First-principles data

AlHfVO6 (aluminum hafnium vanadium oxide) (P312) by r²SCAN => magnetic moment 0.00 μB per atom
YSi5 (yttrium silicide) (Pm) by r²SCAN => calculated band gap 0.00 eV
TiMoO4F2 (P2_1/m), gap: HSE06, wavelength: 589, thickness: 500 by r²SCAN+rVV10 with independent particles and HSE06's gap, where absorption reaches 1 per μm (remark: by direct transitions alone, 0.28 eV above the indirect gap) => photon energy at which absorption reaches 1 per μm 4.16 eV
Co2NiPt intermetallic (P4/mmm) by r²SCAN => largest atomic moment 2.12 μB, magnetisation 1.24 T, size of the spin polarisation at Fermi level 56 %, lead of parallel spins over the best other order 114 meV per magnetic atom